First-principles data

Crystal & System & Theory & Remark & Result \\
\hline
surface reaction NH$_2$* + O* ⟶ NH* + OH* on the Mo(110) slab & - & harmonic transition-state theory on rev-vdW-DF2 & this method missed its lab check on barriers & log10 k$_{fwd}$ (s⁻¹ per site, unit coverages) at 200 °C 3.7; log10 k$_{fwd}$ (s⁻¹ per site, unit coverages) at 300 °C 5.3; log10 k$_{fwd}$ (s⁻¹ per site, unit coverages) at 400 °C 6.4; log10(k$_{rev}$/s⁻¹) at 300 °C, per site at unit coverages 6.7 \\
the reaction Ru(dmbd)(CO)3* → Ru(CH3C(CH)C(CH2)CH3)(CO)3* + H* on Ru(0001) precovered with 7.5 O per nm² & 1.59 nm² cell, dmbd: 2,3-dimethylbutadiene & harmonic transition-state theory on RPBE//rev-vdW-DF2 & an adsorbed state may be short-lived; may be too fast, as any rise to the separated fragments isn't counted; the reactant is unbound in this method, so this means little & log10 of the forward rate constant in s⁻¹ at 200 °C 5.4; log10 of the forward rate constant in s⁻¹ at 300 °C 6.9; log10 of the forward rate constant in s⁻¹ at 400 °C 8.0 \\